{"compound": "orthorhombic Nb₅Ni", "space_group": "Cmmm, no. 65", "system": "biaxially strained by +2% in the (001) plane, cell otherwise fixed", "method": "MACE-MPA-0 (machine-learned potential)", "lowest optical phonon at the zone centre (negative if imaginary) [cm⁻¹]": 79.68}
{"compound": "rhombohedral Nb₂AlC", "space_group": "R3m, no. 160", "method": "SCAN", "energy of formation [eV per atom]": -0.6}
{"compound": "cubic CsRbZnSe", "space_group": "F4̄3m, no. 216", "method": "r2SCAN", "remark": "without LO-TO splitting", "top optical phonon [cm⁻¹]": 88}
{"compound": "orthorhombic TiPtCu₂", "space_group": "Cmcm, no. 63", "method": "SOGGA11", "density of states within about 0.2 eV of the Fermi level [states/eV per atom]": 1.024}
{"compound": "tetragonal CaLa₂Zn₃", "space_group": "P4/mmm, no. 123", "method": "BEEF-vdW", "energy of formation [eV per atom]": -0.3}
{"compound": "tetragonal Zn₄As₂IBr", "space_group": "I4̄, no. 82", "method": "PET-OMAD-S (machine-learned potential)", "volume [Å³ per atom]": 26}
{"compound": "cubic Be₂Zn", "space_group": "Fd3̄m, no. 227", "method": "r2SCAN", "density [g/cm³]": 4.702, "mean distance to the nearest neighbour [Å]": 2.309, "lattice constant a [Å]": 6.176, "mean distance from the Zn site to its 16 nearest neighbours [Å]": 2.589}
{"compound": "cubic VPd₃", "space_group": "Pm3̄m, no. 221", "system": "(111)-plane biaxial strain: +1.6%", "method": "HSE06", "remark": "not the ground state", "net moment [μB per atom]": 0.5}